Computed values

r2SCAN+rVV10 gives a lone Rh adatom at a square-microfaceted A step on Au(111) (remark: this method missed its lab check on metal adatoms; one such structure, met by chance) an adsorption energy relative to the gas-phase atom after incorporation into or restructuring of the surface of -4.545 eV.
r2SCAN+rVV10 predicts that a single Zr adatom at a B step (with a triangular microfacet) of Cu(111) (remark: this method missed its lab check on metal adatoms; one such structure, met by chance) has an adsorption energy relative to the gas-phase atom after incorporation into or restructuring of the surface of -5.539 eV.